Simulation summary

* rhombohedral europium oxyfluoride, (0001)-oriented surface, 12.8 Å film: WC net moment 2.00 μB/atom
* tetragonal MoGeO<sub>4</sub> [#109]: GGA-PBEsol bulk modulus 226 GPa